First-principles data

At the DFT-PBEsol level, the band of the bend of OH bonded to Si (mixed with the Si-O stretch of OH bonded to Si; motion of the slab's own bonds; the higher in wavenumber of 2 such; one mode per cell) at the reacting site after the step Mg-O-H* + HfCl4 → Mg-O-HfCl3* + HCl (earlier: MgCp2 binds at O-H and loses Cp as CpH, then H2O replaces the grafted group's Cp with OH, releasing CpH) on hydroxylated (101) face of α-cristobalite SiO2 with 4.9 OH nm⁻² present as single silanols (1.6 nm² supercell) (remark: not checked against measurements; the product may have lower forms; rough, from few k-points) shows a sum of the two in-plane components of the infrared intensity per cell of 18 km/mol.